At the r2SCAN+rVV10//rev-vdW-DF2 level, the reaction CCHCHCHC* → CHCHC* + CHC* on Ru(10-11) (remark: not checked against measurements) shows a reaction energy (each species adsorbed separately) of -0.02 eV.
According to optB88-vdW//rev-vdW-DF2, the decomposition of the AlF adsorbate to Al and F adatoms on molybdenum (111) (remark: this method puts whole depositions too far uphill) has a reaction energy (each species adsorbed separately) of 0.18 eV.
At the rev-vdW-DF2//r2SCAN+rVV10 level, the reaction O-Zr(C5H5)(NMe2)2* + NH2 → O-Zr(C5H5)(NMe2)(NMeCH2)* + NH3 (hydrogen abstraction by a radical; following O-H* + ZrCp(NMe2)3 → O-Zr(C5H5)(NMe2)2* + HNMe2; the grafted Zr is bonded to one O of the surface) on α-cristobalite SiO2(101) slab with 4.9 single Si–OH groups per square nanometer of surface (in-plane supercell area of 1.63 nm²) (remark: not checked against measurements) shows a reaction energy (from the separated reactants to the separated products) of -0.96 eV, a reaction energy (from the separated reactants to the separated products, at the best site found) of -1.02 eV, a reaction energy (from the separated reactants to the adsorbed products, before desorption) of -1.61 eV and a desorption energy of the gaseous product of 0.65 eV.
According to RPBE//rev-vdW-DF2, the reaction Zn(Me-amd)* → Zn* + Me-amd* on Cu(111) (Me-amd: N,N'-dimethylacetamidinate) (remark: this method puts whole depositions too far uphill) has a reaction energy (each species adsorbed separately) of 0.25 eV.
According to rev-vdW-DF2, the reaction H2* → 2 H* on Rh(111) precovered with 9.9 CO per nm² (1.01 nm² cell) (remark: not checked against measurements) has a reaction energy (each species adsorbed separately) of -0.42 eV.
According to r2SCAN+rVV10, the reaction Hf(NMe2)4 → C8H23HfN4* + H* (by C-H scission; Hf(NMe2)4 = tetrakis(dimethylamido)hafnium) at a full inhibitor layer of 3-hexyne (bound by hexyne → C6H9* + H*; 2.6 per nm²) on bare C54 TiSi2(001) surface (A = 1.57 nm² per cell) (remark: not checked against measurements; a product has no bond to the surface, and might desorb; the slab has a lower form) has a reaction energy (from the separated reactants to the adsorbed products) of 0.64 eV.
At the r2SCAN+rVV10//rev-vdW-DF2 level, the elementary step CHC* + O* → C2* + OH* on W(110) (remark: not checked against measurements) shows a reaction energy (each species adsorbed separately) of 1.13 eV.
At the PBE0-D3(BJ) on r2SCAN+rVV10 geometries level, the reaction Hf-O + H2 → Hf-H + H-O of one molecule with one Hf-O bond in amorphous HfO2 network (single reaction site picked for a low TS: breaking bond 1.92 Å, first shell of attacked Hf 7 O, first shell of leaving O 2 Hf, angle at leaving atom 113°) (remark: the same calculation in r2SCAN+rVV10 missed its lab check on reaction energies; a learned potential made the glass; other bonds change too; the search is unsure in glasses with a metal; the attacked bond doesn't fully break) shows a reaction energy (from the free gas and the empty glass, negative if favourable) of 0.11 eV.